AuBaIn2Sn (I4mm, tetragonal) | r²SCAN | average QTAIM charge of Ba: 1.29 e | average QTAIM charge of Au: -1.12 e | average QTAIM charge of In: 0.18 e | average QTAIM charge of Sn: -0.53 e
CrPd8Pt2 (C2/m, monoclinic) | r²SCAN | DOS at the Fermi level (SOC included): 1.40 per eV per atom
AgCo2La5 (I4/mcm, tetragonal) | r²SCAN (remark: metallic, and in good metals electrons carry most of the heat) | K/μ: 6.74 | longitudinal acoustic velocity: 2.54 km/s | transverse acoustic velocity: 0.89 km/s | average sound speed v_avg: 1.01 km/s | θ_Debye: 100 K | minimum lattice thermal conductivity: 0.26 W m-1 K-1
AlAu4Ge (C2/c, monoclinic) | r²SCAN | n(Au 5d) per atom summed over filled states: 9.7 | mean energy of the filled gold 5d states measured from the Fermi level: -4.83 eV | n(Al 3p) per atom summed over filled states: 2.4 | mean energy of the filled aluminum 3p states measured from the Fermi level: -4.80 eV | n(Ge 4s) per atom summed over filled states: 1.7 | mean energy of the filled germanium 4s states measured from the Fermi level: -8.14 eV
Cu3Pt4Rh (I4/mmm, tetragonal) | r²SCAN | electronic density of states at the Fermi level N(E_F): 0.58 per eV per atom
TbHP4O12 (P21/c) | r²SCAN | K/μ: 1.25 | longitudinal acoustic velocity: 4.76 km/s | transverse acoustic velocity: 2.96 km/s | average sound speed v_avg: 3.27 km/s | θ_Debye: 415 K | minimum lattice thermal conductivity: 1.1 W m-1 K-1
Ag2Ga3La3 (Cmcm, orthorhombic) | r²SCAN | average QTAIM charge of La: 1.39 e | average QTAIM charge of Ag: -0.85 e | average QTAIM charge of Ga: -0.82 e
LiS2Sb (R-3, rhombohedral), 121Sb Mössbauer spectrum | r²SCAN | isomer shift at Sb nuclei (InSb standard): -4.27 mm/s | Mössbauer quadrupole coupling of antimony: 11.68 mm/s | Sb-site V_zz: -26.6 ×10²¹ V/m² | η of the EFG at Sb: 0.38